r²SCAN on r²SCAN+rVV10 geometries predicts that a surface O atom (bonded to Hf, and to Mo of the adsorbate; 0.7 Å above the adsorbate-free surface's top heavy atom) beside reacted MoF6 (split into F5Mo (on O) and F (on Hf)) on amine-functionalized monoclinic HfO2(001) bearing 3.8 bridging NH2 and 3.8 bridging OH groups per square nanometer (at a coverage of 0.95/nm²) (remark: the surface is metastable, as it has a lower form; other products may be lower; less sure, as electrons probably drifted into a level that the hole pulls down) has a final-state Bader charge of O, including the core-hole charge of -0.64 e.
r²SCAN on r²SCAN+rVV10 geometries gives a surface O atom (bonded to 3 Al; accepting an H bond from N; 2.4 Å below the adsorbate-free surface's top heavy atom) beside reacted NH3 (turned into NH4 (with H from the slab, with no bond to the surface)) on hydroxyl-terminated alpha-Al2O3(0001) with 5.1 terminal and 5.1 bridging OH groups per square nanometer (at a coverage of 0.73/nm²) (remark: other products may be lower) a net Bader charge of the oxygen atom in the ground state of -1.66 e and a final-state Bader charge of O, including the core-hole charge of -0.93 e.
r2SCAN predicts that a complex of Ti at the Zr position and Ca at the Zr position in monoclinic ZrO2 (q = -2) has a q_Bader(O) for one atom 3.1 Å from the defect center of -1.30 e, a q_Bader(O) for one atom 3.2 Å from the defect center of -1.35 e, a q_Bader(O) for one atom 3.3 Å from the defect center of -1.32 e, a q_Bader(O) for one atom 3.6 Å from the defect center of -1.34 e, a q_Bader(O) for one atom 3.9 Å from the defect center of -1.35 e and a q_Bader(O) for one atom 4.1 Å from the defect center of -1.34 e.
r2SCAN predicts that F on O's site next to N on O's site in hexagonal La2O3 (P-3m1) (charge 0, on the O site with 6 La at 2.73 Å and the O site with 4 La at 2.37 to 2.45 Å, atom: O with 4 La at 2.31 to 2.46 Å, 4.9 Å from the defect) has a net Bader charge on O in the ground state of -1.36 e and a change in O Bader charge relative to the perfect crystal of 0.00 e.
r2SCAN gives a complex of Y at the Zr position and Al at the Zr position in ordered Hf0.5Zr0.5O2 (Pc) (polar o-phase, (001) planes stacked Hf/Zr/Hf/Zr, q = 0) a partial charge q from Bader analysis of one O atom 2.9 Å away from the defect center, the higher in signed value of 2 types there of -1.34 e, a q_Bader(O) for one atom 3.2 Å from the defect center of -1.33 e, a q_Bader(O) for one atom 3.6 Å from the defect center of -1.45 e, a mean QTAIM charge q(O) of 2 atoms 4.0 Å from the centre of the defect of -1.35 e, a q_Bader(O) for one atom 4.3 Å from the defect center of -1.29 e and a q_Bader(Hf) for one atom 4.6 Å from the defect center of 2.65 e.
r²SCAN on r²SCAN+rVV10 geometries gives a surface O atom (bonded to H and Si, and to Sc of the adsorbate; level with the adsorbate-free surface's top heavy atom) beside the adsorbed product of the step O-Sc(C5H5)2* + O3 → O-Sc(C5H5)(C5H5O3)* (earlier: ScCp3 binds at O-H and loses Cp as CpH) on α-cristobalite SiO2 (101) with silanol number αOH = 4.9 nm⁻² (single silanols) (at a coverage of 0.61/nm²) (remark: the product may have lower forms) a net Bader charge of the oxygen atom in the ground state of -1.47 e and a final-state Bader charge of O, including the core-hole charge of -0.89 e.